Calculated properties

At the optB88-vdW level, orthorhombic Cs2ZnCl3F2 (Amm2) (remark: doubtful: the cell and its end members may not have kept one structure) shows a mixing energy relative to Cs2ZnF5 and Cs2ZnCl5 in the P4/mmm structure of -17.50 meV/atom.
At the DFT-PBEsol level, tetragonal Cs2ZnCl4F (P4/mmm) (remark: doubtful: the cell and its end members may not have kept one structure) shows a mixing energy relative to Cs2ZnF5 and Cs2ZnCl5 in the P4/mmm structure of 23.82 meV/atom.